Simulation summary

Crystal  Space group  Theory  Cell volume per atom [Å^3/atom]
Sr<sub>3</sub>ReH<sub>7</sub>  P6<sub>3</sub>/mmc  DFT (r2SCAN)  15.4
Ba4TaP4  P42/nmc  r2SCAN+rVV10  32.1
BaMnCm<sub>2</sub>S<sub>5</sub>  I4/mcm  DFT (r2SCAN)  23.2
C14H20N2O2  P21/c  r2SCAN+rVV10  7.9
IrPtGa<sub>2</sub>  P4/mmm  DFT (r2SCAN)  14.4
C14H18N4O2  P-1  r2SCAN+rVV10  8.9
FeB-type TiSi  -  DFT (r2SCAN)  14.7
K<sub>3</sub>TlBr<sub>4</sub>  I4/mmm  r2SCAN+rVV10  35.2